First-principles data

optB88-vdW gives Ba4SbSe2Br in I4/mmm a hole mass (harmonic mean over directions) of 0.308 m_e, a shear modulus (Hill average) of 19.31 GPa, a Young's modulus (Hill average) of 48.03 GPa, an elastic constant C11 of 79.03 GPa, an elastic constant C12 of 8.38 GPa and an elastic constant C13 of 8.75 GPa. r2SCAN meta-GGA predicts that RbCsAg2Au2P2 in C2 has a hole mass (harmonic mean over directions) of 0.354 m_e, a highest zone-centre vibration of the computed cell of 426.5 cm⁻¹ and an energy of mixing from RbCsAu4P2 and RbCsAg4P2 in the I-4m2 structure of -7.210 meV/atom. HSEsol gives CsRb2KH4 in Cmmm a hole mass (harmonic mean over directions) of 0.832 m_e, a highest zone-centre vibration of the computed cell of 755.4 cm⁻¹ and an energy of mixing from Rb3KH4 and Cs3KH4 in the Cmmm structure of 0.756 meV/atom. r2SCAN meta-GGA predicts that Cs4AuLiAs2 in C2/m (remark: doubtful) has a hole mass (harmonic mean over directions) of 1.391 m_e. r²SCAN+D3(BJ)+SOC gives ScBrI2 in C2/m a hole mass (harmonic mean over directions) of 0.579 m_e. rMGGAC predicts that Ba2AuInO4 in P4/mmm (remark: doubtful) has a hole mass (harmonic mean over directions) of 0.863 m_e. r²SCAN+D3(BJ)-ATM gives Ga5NPAs3 in Cm, monoclinic a hole mass (harmonic mean over directions) of 0.110 m_e. HSE12s gives VAlCs2Te4 in C2, monoclinic a hole mass (harmonic mean over directions) of 1.926 m_e, a largest spin moment on one atom of 2.100 μB and an energy of mixing from CsVTe2 and CsAlTe2 in the C2/c structure of -18.60 meV/atom. DFT (PBEsol) gives Rh3Cu2LiS6 in R-3, rhombohedral (remark: doubtful: the gap is so narrow that the bands may be inverted) a hole mass (harmonic mean over directions) of 0.461 m_e. r2SCAN meta-GGA predicts that Zn4SeS2Te in I-4, tetragonal has a hole mass (harmonic mean over directions) of 0.386 m_e, a highest zone-centre vibration of the computed cell of 302.3 cm⁻¹ and an energy of mixing from Zn4Se3Te and Zn4S3Te in the I-42m structure of -1.346 meV/atom. optPBE-vdW gives Pb7S3Se4 in R3m, rhombohedral (remark: doubtful) a hole mass (harmonic mean over directions) of 0.116 m_e. MGGAC predicts that La2Ca2O2S3 in C2/m, monoclinic (remark: doubtful) has a hole mass (harmonic mean over directions) of 1.132 m_e. HSE06 hybrid DFT predicts that PtBa3O4 in I4/mmm, tetragonal (remark: doubtful) has a hole mass (harmonic mean over directions) of 2.603 m_e. rVV10 predicts that Bi3AsS3Te3 in Pm, monoclinic (remark: doubtful: the gap is so narrow that the bands may be inverted) has a hole mass (harmonic mean over directions) of 0.201 m_e. N12 gives CsK2In2I5 in C2/m a hole mass (harmonic mean over directions) of 1.827 m_e and an energy of mixing from Cs3In2I5 and K3In2I5 in the C2/m structure of 3.737 meV/atom. r2SCAN meta-GGA predicts that CsKBi2O4 in C2 has a hole mass (harmonic mean over directions) of 1.941 m_e, a highest zone-centre vibration of the computed cell of 558.9 cm⁻¹ and an energy of mixing from KBiO2 and CsBiO2 in the C2/c structure of 27.52 meV/atom. DFT-LDA gives GaBiO3 in Cm, monoclinic a hole mass (harmonic mean over directions) of 1.095 m_e. WC predicts that Li2Cs2SSe in P4mm, tetragonal has a hole mass (harmonic mean over directions) of 1.015 m_e. TASK predicts that PbZn3SSe3 in Cm has a hole mass (harmonic mean over directions) of 0.697 m_e. DFT (PBEsol) gives Al2TeSe4 in I4/m a hole mass (harmonic mean over directions) of 0.869 m_e, a shear modulus (Hill average) of 22.02 GPa, a Young's modulus (Hill average) of 50.57 GPa, an elastic constant C11 of 51.57 GPa and an elastic constant C12 of -4.35 GPa. DFT-LDA predicts that RhNaTe2 in R-3m, rhombohedral (remark: doubtful: the gap is so narrow that the bands may be inverted) has a hole mass (harmonic mean over directions) of 0.597 m_e. PBEsol+D3 predicts that InAuI4 in I-4, tetragonal has a hole mass (harmonic mean over directions) of 0.570 m_e. r²SCAN+rVV10 predicts that YCuOSe in P4/nmm has a hole mass (harmonic mean over directions) of 0.648 m_e. r2SCAN meta-GGA predicts that AlGa3As2Sb2 in C2 has a hole mass (harmonic mean over directions) of 0.135 m_e, a highest zone-centre vibration of the computed cell of 346.4 cm⁻¹ and an energy of mixing from Al2AsSb and Ga2AsSb in the I-42d structure of 3.051 meV/atom. DFT (PBEsol) predicts that CaSn2S3 in P-3m1 has a hole mass (harmonic mean over directions) of 0.180 m_e, a shear modulus (Hill average) of 33.61 GPa, a Young's modulus (Hill average) of 85.31 GPa, an elastic constant C11 of 101.6 GPa and an elastic constant C12 of 33.15 GPa. TASK predicts that BaPdO3 in P63/mmc (remark: doubtful) has a hole mass (harmonic mean over directions) of 3.288 m_e. DFT (PBEsol) gives Zn3BeSeTe3 in R3m, rhombohedral a hole mass (harmonic mean over directions) of 0.227 m_e, a shear modulus (Hill average) of 25.57 GPa, a Young's modulus (Hill average) of 66.37 GPa, an elastic constant C11 of 89.27 GPa and an elastic constant C12 of 38.43 GPa. AM05 predicts that Be2Na2AsP in Imma, orthorhombic has a hole mass (harmonic mean over directions) of 0.320 m_e. HSE06+D3(BJ) gives Pt2Br5ClI2 in Cm, monoclinic a hole mass (harmonic mean over directions) of 0.634 m_e. r2SCAN meta-GGA predicts that ZnCd6S2Se5 in R3m, rhombohedral has a hole mass (harmonic mean over directions) of 0.299 m_e. DFT-LDA predicts that InSnCrF6 in P3 (remark: doubtful) has a hole mass (harmonic mean over directions) of 6.884 m_e. BEEF-vdW predicts that Ti2PbO5 in Pmmn, orthorhombic has a hole mass (harmonic mean over directions) of 1.843 m_e.